SiOCH, modeled as methylated amorphous SiO₂ with 2.8 Si-CH₃ and 1.4 OH per nm², RuO4 adsorbed, simulation cell cross-section 1.45 nm²; HSE06-D3(BJ)//r2SCAN+rVV10 (remark: not checked against measurements; a lower, reacted state exists; one patch of a glass that a learned potential made; the slab may have a lower form); adsorption energy of the intact molecule, negative when bound -0.70 eV